Simulation summary

PBEsol gives a neutral Se vacancy (next to 2 Bi and 4 Sb) in a sheet of BiSb3Se2Te4 (20-atom cell) a height between the outermost atoms of 6.998 Å, a mean outward shift of the defect site's first shell of neighbours of -0.131 Å and a largest shift of a host atom of 0.222 Å. PBEsol predicts that the I_Se defect (site 1 of 3) in a sheet of arsenic triselenide (As2Se3) (8.33% I) has a height between the outermost atoms of 5.625 Å, a mean distance from the doped site to its nearest neighbour of 2.805 Å and a change in area per atom of 5.939 %.